| Formula | Space group | Theory | Reuss lower bound on the bulk modulus at T = 300 K from GGA-PBEsol [GPa] |
|---|---|---|---|
| RhNaS<sub>2</sub> | No. 166 | PBEsol, Reuss's bound at 300 K | 62.7 |
| AlYb<sub>2</sub>Si<sub>2</sub> | No. 127 | PBEsol, Reuss's bound at 300 K | 75 |
| Rh<sub>3</sub>CaB<sub>2</sub> | No. 191 | PBEsol, Reuss's bound at 300 K | 201 |
| VMo2C2 | Cmc21 | PBEsol, Reuss's bound at 300 K | 281.6 |
| KSbB2O6 | Cc | PBEsol, Reuss's bound at 300 K | 53.1 |
| CrV<sub>2</sub>BC<sub>2</sub> | No. 63 | PBEsol, Reuss's bound at 300 K | 306 |
| BiSrRb | No. 129 | PBEsol, Reuss's bound at 300 K | 15.9 |
| EuTiNb2N4 | P-3m1 | PBEsol, Reuss's bound at 300 K | 255 |
| Sc2Hf5O13 | P1 | PBEsol, Reuss's bound at 300 K | 200 |
| ScLuO<sub>3</sub> | No. 62 | PBEsol, Reuss's bound at 300 K | 166.9 |
| PbPdY | No. 189 | PBEsol, Reuss's bound at 300 K | 88.9 |
| Pt<sub>3</sub>ScY<sub>2</sub> | No. 71 | PBEsol, Reuss's bound at 300 K | 119 |
| LuY2O4Br | Cmcm | PBEsol, Reuss's bound at 300 K | 112.3 |